Calculated properties

| Formula | Case | Theory | Remark | d_min(H_ads-Ti_surf) [Å] | Largest change in Si–H bond distance upon adsorption [Å] | Largest change in Si–N bond distance upon adsorption [Å] |
|---|---|---|---|---|---|---|
| SiH3(NMe2) adsorbed on chlorinated rutile TiO2(110), with 2.6 terminal Cl and 2.6 bridging Cl per nm² | intact molecule, surface coverage 0.87 nm^-2 | r2SCAN+rVV10 | at best metastable, as a reacted form is lower in r2SCAN+rVV10 | 2.02 | 0.051 | -0.027 |